InAu3Sc4Ba in P4/nmm / r2SCAN meta-GGA / magnetic moment per atom: 0.00 μ_B/atom